## a-HfO<sub>2</sub>, reaction Hf-O + NH3 → Hf-NH2 + H-O of one molecule with one Hf-O bond, reactant state with the molecule at one representative scissile bond (2.25 Å), target Hf centre bound to 6 O, leaving-group O bound to 3 Hf at 106° and 140° to the scissile bond
r2SCAN+rVV10 results
remark: a learned potential made the glass; other bonds change too
distance between the attacked Hf and the leaving O: 2.21 Å
Hf(attacked)–N(molecule) distance: 3.02 Å
N–H distance (N from the molecule, H the transferred atom): 1.04 Å
O···H distance (leaving atom to transferred atom): 3.38 Å